First-principles data

| compound | system | functional | result |
|---|---|---|---|
| transition state of the gas-phase ligand exchange NbCp(CO)4 + AlH3 → NbH(CO)4 + AlH2Cp | elementary reaction 1 of 2 in the spin-singlet route | ωB97X-D3(BJ) | scissile Nb–C bond distance 2.48 Å; Mayer bond order of the reaction's scissile Nb–C bond 1.27; scissile Al–H bond distance 1.62 Å; Mayer bond order of the reaction's scissile Al–H bond 0.69; Nb–H distance (bond formed in the reaction) 2.26 Å; Mayer bond order of the new Nb–H bond made by the reaction 0.20 |
| metathesis reaction Nb(CH3)3Cl2 + Zn(C2H5)2 → Nb(C2H5)(CH3)2Cl2 + Zn(C2H5)(CH3) in the gas phase | - | ωB97X-D3(BJ) | internuclear separation of the reacting Nb–C bond in the first reactant 2.13 Å; Mayer bond order of the reacting Nb-C bond in the first reactant 1.13; Hirshfeld partial charge on the Nb atom of the first reactant 0.79 e; Zn–C bond length (reacting bond, second reactant) 1.96 Å; MBO(Zn–C) for the reacting bond in the second reactant 0.97; Hirshfeld charge on Zn in the second reactant 0.48 e |
| gaseous NbPhCl4⁻ | doublet, anion of: tetrachloro(phenyl)niobium | ωB97X-D3(BJ) | Nb–C distance (center to ligand) 2.139 Å; length of the shortest bond between central Nb and ligand Cl 2.329 Å; longest centre–ligand distance r_max(Nb–Cl) 2.409 Å; θ_min(C–Nb–Cl) 90 degrees; maximum bond angle θ(C-Nb-Cl) 113 degrees; narrowest Cl–Nb–Cl angle 90 degrees |